Computed values

crystal; symmetry; case; method; remark; E_vac − E_CBM [eV]; observed
Hg2SSe; Cm; (010) surface, 10.6 Å film; DFT (PBE); -; 4.66; -
orthorhombic calcium manganate; -; (100) slab, slab thickness = 8.0 Å; DFT (r2SCAN); not the ground state; 5.66; -
rutile HfO2; P42/mnm; (001) surface, 8.0 Å film; DFT (PBE); -; 1.88; HfO2 (phase not stated): electron affinity = 2.5 eV
GaBSb2; P3m1; (11-20) slab, slab thickness = 4.0 Å; DFT (PBEsol); -; 4.24; -
HfPtS4; P2/m; sheet, 3 layers; DFT (LDA); -; 5.45; -
TlSe-type thallium indium telluride; -; (101) slab, slab thickness = 10.7 Å; DFT (LDA); -; 4.38; -
In6Ga2Se6TeS; -; atomically thin sheet; DFT (PBEsol); doubtful; 4.22; -
Li2PdO2; Immm; (010) slab, slab thickness = 7.6 Å; DFT (r2SCAN); -; 2.88; -
Cu2InAlO4; R-3m; (11-20) slab, slab thickness = 4.6 Å; DFT (PBE); -; 4.17; -
Bi2S3; R-3m; sheet, 3 layers; rev-vdW-DF2; -; 5.56; -
aluminium hydride; R-3c; (11-20) slab, slab thickness = 6.7 Å; PBE0@PBE; -; 3.53; -
3R-tungsten disulphide; -; atomically thin sheet, 5 monolayers; rev-vdW-DF2; doubtful; 4.06; -